DFT results

At the r2SCAN+rVV10//rev-vdW-DF2 level, HCO adsorbed on Ru(0001) precovered with 1.3 chd per nm² (1.59 nm² cell, chd: 1,3-cyclohexadiene) (remark: the same calculation in rev-vdW-DF2 missed its lab check on clean surfaces; an adsorbed state may be short-lived; the search may have missed a lower arrangement of the layer) shows a formation energy (gas-phase references: CH4, H2O, H2) of 1.22 eV.
At the DFT-HSE06 level, near-interface C_Si in SiO2/4H-SiC (polar faces) (2.1 Å into the amorphous SiO2 from interface 1, the Si face, (0001), of 4H-SiC against SiO2, at a site bonded to 4 O, Fermi level at the VBM of 4H-SiC, against graphite and Si) (remark: one site in one model; not checked against measurements) shows a formation energy of the defect with charge q = +1 of 7.90 eV.
At the HISS level, an O vacancy near the interface of orthorhombic HfO2(100) on amorphous Al2O3 (2.1 Å into the orthorhombic HfO2 from interface 2, at a site bonded to 3 Hf, Fermi level at the VBM of orthorhombic HfO2, against O2 molecules) (remark: one site in one model; not checked against measurements) shows a formation energy of the defect with charge q = +2 of -2.17 eV, a formation energy of the defect with charge q = +1 of 2.11 eV, a formation energy of the defect with charge q = 0 of 6.71 eV, a formation energy of the defect with charge q = -1 of 12.88 eV and a formation energy of the defect with charge q = -2 of 18.76 eV.
At the rev-vdW-DF2 level, HCO/Rh(111) with 1.9 EtCp nm⁻² preadsorbed (in-plane cell area 1.57 nm²) (remark: this method missed its lab check on clean surfaces) shows a formation energy (gas-phase references: CH4, H2O, H2) of 1.13 eV.
At the HSE06 (relaxed in HSE06) level, an O vacancy in amorphous In-Ti oxide (In:Ti = 5:1) (mean over sites, Fermi level at the conduction band minimum, against ½O2) (remark: a learned potential made the glass; not checked against measurements; single trapped electrons weren't searched, and may be lower in hybrids) shows a formation energy at charge +2 of 2.76 eV.
According to rev-vdW-DF2, Al(CH3CH(CH2)CH3)(Me-amd) adsorbed on Al/Cu-terminated η2-CuAl(001) (axes b < c < a) (Me-amd: N,N'-dimethylacetamidinate) (remark: this method missed its lab check) has a formation energy relative to Al(s), CH4(g), NH3(g) and H2(g) of 3.74 eV.
At the RPBE//rev-vdW-DF2 level, NH2NH adsorbed on Mo(110) precovered with 6.2 I per nm² (1.12 nm² cell) (remark: the same calculation in rev-vdW-DF2 missed its lab check on clean surfaces) shows a formation energy relative to NH3(g) and H2(g) of 1.61 eV and a change in adsorption energy relative to the clean surface (positive = weaker binding) of 1.05 eV.
According to rev-vdW-DF2, atomic H adsorbed on Si-terminated MnP-type RhSi(011) (axes b < a < c) precovered with 4.4 PF3 per nm² (in-plane cell area 1.58 nm²) (remark: this method missed its lab check on clean surfaces) has a ΔE_f (vs. H2(g)) of -0.28 eV and a change in adsorption energy relative to the clean surface (positive = weaker binding) of 0.01 eV.
At the HISS level, interstitial H near the interface of Al2O3 on Si(001) (0.8 Å into the amorphous Al2O3 from interface 2, the lower (001) face of Si against Al2O3, bonded to 1 O at charge +1, bonded to 1 Si at charge -1, Fermi level at the VBM of Si, against H2 molecules) (remark: one site in one model; the defect moves or rebonds away from this site; not checked against measurements) shows a formation energy of the defect with charge q = 0 of 1.40 eV.
At the RPBE//rev-vdW-DF2 level, AlH(N(CH3)2) adsorbed on Al/Cu-terminated θ-CuAl2(101) (remark: the same calculation in rev-vdW-DF2 missed its lab check) shows a formation energy relative to Al(s), CH4(g), NH3(g) and H2(g) of 1.83 eV.
At the DFT-r2SCAN level, the Cl_O defect in a-In-Zn-O (In/Zn = 5/1) (for E_F at the conduction band minimum and ½Cl2 and ½O2 reservoirs, at the oxygen site formerly bound to indium at 2.10, 2.11 and 2.15 Å) (remark: a learned potential made the glass; not checked against measurements; one site in one model; may include the glass's own relaxation; includes a lasting rearrangement of the glass) shows a formation energy at charge +1 of 0.40 eV.
According to optB88-vdW//rev-vdW-DF2, Al(CH3)2 adsorbed on the N(CH3)2-precovered Al-terminated Al3Ti(110) surface (3.6 N(CH3)2/nm²) (in-plane cell area 1.4 nm²) (remark: the same calculation in rev-vdW-DF2 missed its lab check on clean surfaces; the layer rearranges into a higher form than its reference, and a lower one may exist; an adsorbed state may be short-lived) has a formation energy w.r.t. Al(s) + CH4(g) + H2(g) of 0.71 eV and a change in adsorption energy relative to the clean surface (positive = weaker binding) of 0.37 eV.
According to DFT-r2SCAN, interstitial H near the interface of amorphous La2O3 on amorphous SiO2 (1.6 Å into the amorphous La2O3 from interface 2, bonded to 1 La + 1 O at charge +1, bonded to 4 La at charge -1, Fermi level at the VBM of amorphous La2O3, against H2 molecules) (remark: one site in one model; not checked against measurements) has a formation energy of the defect with charge q = +1 of -2.60 eV.
At the optB88-vdW//rev-vdW-DF2 level, Ru(Me-amd) adsorbed on Al/Ru-terminated RuAl(110) (Me-amd: N,N'-dimethylacetamidinate) (remark: the same calculation in rev-vdW-DF2 missed its lab check) shows a formation energy relative to Ru(s), CH4(g), NH3(g) and H2(g) of 4.01 eV.
At the RPBE//rev-vdW-DF2 level, atomic C adsorbed on Ir(211) precovered with 5.5 O per nm² (1.09 nm² cell) (remark: the same calculation in rev-vdW-DF2 missed its lab check on clean surfaces) shows a formation energy relative to CH4(g) and H2(g) of 1.79 eV and a change in adsorption energy relative to the clean surface (positive = weaker binding) of 0.21 eV.
According to DFT-HSE06, F_O in amorphous In-Ga-Zn-O (In:Ga:Zn = 1:3:2) (fourfold O site in the pristine host with Ga at 1.89 Å and Zn at 1.99, 1.99 and 2.00 Å, E_F = E_C, ½F2 and ½O2 as references) (remark: a learned potential made the glass; not checked against measurements; one site in one model) has a formation energy at charge +1 of -0.69 eV.
According to optB88-vdW//rev-vdW-DF2, adsorbed AlH(CH3) on NiAl(110) (mixed Al/Ni termination, CH3 precoverage 5.3 nm⁻²) (in-plane cell area 0.94 nm²) (remark: the same calculation in rev-vdW-DF2 missed its lab check on clean surfaces) has a formation energy referenced to solid aluminum and CH4 gas of -0.63 eV and a change in adsorption energy relative to the clean surface (positive = weaker binding) of -0.09 eV.
At the HISS level, N_O point defect close to the interface of amorphous Al2O3 on amorphous InGaZnO4 (0.4 Å into the amorphous Al2O3 from interface 2, at a site bonded to 2 Al + 2 In, Fermi level at the VBM of amorphous InGaZnO4, against N2 molecules and O2 molecules) (remark: one site in one model; includes a wider rearrangement of the stack; not checked against measurements) shows a formation energy of the defect with charge q = +2 of -0.08 eV and a formation energy of the defect with charge q = +1 of 2.83 eV.
At the rev-vdW-DF2 level, Hf/N-terminated HfN(100) with adsorbed CHCHCHCHCCH (remark: this method missed its lab check) shows a formation energy relative to CH4(g) and H2(g) of 6.61 eV.
According to HSE06 (relaxed in HSE06), interstitial O2 in amorphous In-Zn-O (In:Zn = 1:2) (at a site beside a void where it rests at charge 0 as a triplet O2 molecule, with O bonded to Zn at 2.25 Å, Zn at 2.41 Å, and O bonded to no metal, Fermi level at the conduction band minimum, against O2 gas) (remark: a learned potential made the glass; not checked against measurements, and a related check on crystals missed; without dispersion; one site in one model) has a formation energy at charge -2 of 0.32 eV.
According to r2SCAN+rVV10//rev-vdW-DF2, SiIOC(CH3)(CHC(CH3)(O)) adsorbed on Ni/Si-terminated NiSi(010) (axes b < a < c) (remark: the same calculation in rev-vdW-DF2 missed its lab check) has an E_f vs. CH4(g), H2O(g), SiH4(g), HI(g) and H2(g) of 1.12 eV.
According to optB88-vdW//rev-vdW-DF2, AlH(CH3) on Al/Ir-terminated IrAl(110) with 9.8 preadsorbed F atoms/nm² (in-plane cell area 1.02 nm²) (remark: the same calculation in rev-vdW-DF2 missed its lab check on clean surfaces; the surface itself rearranges; the layer rearranges into a higher form than its reference, and a lower one may exist; the layer has a lower arrangement that the search missed; the search may have missed a lower arrangement of the layer; may include a further rebuilding of the surface) has a formation energy referenced to solid aluminum and CH4 gas of -3.13 eV.
According to DFT-HSE06, interstitial O near the interface of amorphous Al2O3 on amorphous In3GaZn2O8 (7.3 Å into the amorphous In3GaZn2O8 from interface 2, bonded to 1 In + 1 O + 1 Zn at charge +2, bonded to 2 In + 2 Zn at charge -2, Fermi level at the VBM of amorphous In3GaZn2O8, against O2 molecules) (remark: one site in one model; not checked against measurements) has a formation energy of the defect with charge q = +1 of -0.45 eV, a formation energy of the defect with charge q = 0 of 0.59 eV, a formation energy of the defect with charge q = -1 of 2.64 eV and a formation energy of the defect with charge q = -2 of 4.07 eV.
According to DD-PBE0, oxygen interstitial (O_i) in a-In-Ga-Zn-O with In:Ga:Zn = 1:3:6 (site where it relaxes to a peroxide ion at charge 0, O bonded to Zn (1.92, 1.95, 2.24 Å) and its partner O to Zn (1.98, 2.10 Å), E_F at the conduction band bottom, against ½O2) (remark: a learned potential made the glass; not checked against measurements, and a related check on crystals missed; a single hole may be bound too weakly; one site in one model; includes a lasting rearrangement of the glass) has a formation energy at charge -1 of -0.75 eV.